Computed values

Calculations on a sheet of BiScTe3 (R3m) (1 layer) with HSE06+D3 (remark: doubtful) yield an ionization energy of 5.5 eV.
Calculations on MgZn₃Te₄(112̄0) surface (P3m1) (slab thickness = 8.7 Å) with r2SCAN+rVV10 yield an ionization energy of 5.8 eV.
With r2SCAN+rVV10, we obtain for Fr₂Na₃Br₅(010) surface (C2/m) (slab thickness = 9.3 Å) an ionization energy of 6.1 eV.
Calculations on MgH₂OCl₂(100) surface (Pnma) (slab thickness = 8.8 Å) with r2SCAN meta-GGA yield an ionization energy of 7.7 eV.
Calculations on a sheet of ScTaO4 (P2/m) (2 layers) with HSE06+D3(BJ) yield an ionization energy of 9.1 eV.
With r2SCAN+D3(BJ), we obtain for a neutral S vacancy (next to 2 Cu and 2 Zr) in a sheet of Cu2ZrS3 (36-atom cell) (remark: doubtful) an ionization energy of 5.4 eV.
With LDA+U, we obtain for a neutral O vacancy (next to 1 U) in a sheet of UB2O6 (27-atom cell) (remark: doubtful) an ionization energy of 7.1 eV.
Calculations on the (100) surface of CuBiS2 (Fdd2) (3.8 Å film) with r2SCAN meta-GGA yield an ionization energy of 4.4 eV.